Calculated properties

Formula	Space group	Case	Theory	Result
Li4B3C5	Pmm2	-	PBEsol	incompressibility 169 GPa
TiGeSi	C2/c	-	r2SCAN	density ρ 5.52 g/cc; decomposition energy (negative if stable) 96 meV atom⁻¹; cohesive energy (E_coh) 4.85 eV atom⁻¹; density of states at the Fermi level 0.36 per eV per atom
ZnNi2Mn3	P-3m1, #164	-	r2SCAN	net spin moment 2.2 μB/atom
Mn3Al5	I4/mmm	(116) surface	r2SCAN	surface formation energy 1.5 J/m2
(013)-oriented Hf3ON surface	Fddd, #70	-	PBEsol	surface formation energy 1.6 J/m2
Pt2LaSi2	I4/mmm, #139	-	r2SCAN	incompressibility 136 GPa
Ti3MnPb4O12	I4mm, #107	-	HSE06	computed band gap with SOC 2.19 eV
Sn5Pt4Zr4ScLi	R3m, #160	-	r2SCAN	density ρ 9.22 g/cc; cohesive energy (E_coh) 5.47 eV atom⁻¹